DFT results

Calculations on HfAl₃ [No. 139] (off-stoichiometric, +0.2 at.% Al, Strukturbericht D0_22) with RPBE + transition-state theory with r2SCAN vibrations (remark: the same calculation in r2SCAN missed its lab check on diffusion in compounds; a lower path may exist) yield a diffusion activation energy Q of Hf in the c direction at 300 °C (net atomic transport, not tracer) of 4.38 eV, a log10 of the mass-transport (non-tracer) diffusion coefficient of Hf along the c axis in cm²/s at 100 °C of -60.6, a log10 of the mass-transport (non-tracer) diffusion coefficient of Hf along the c axis in cm²/s at 300 °C of -40.1 and a log10 of the mass-transport (non-tracer) diffusion coefficient of Hf along the c axis in cm²/s at 400 °C of -34.4.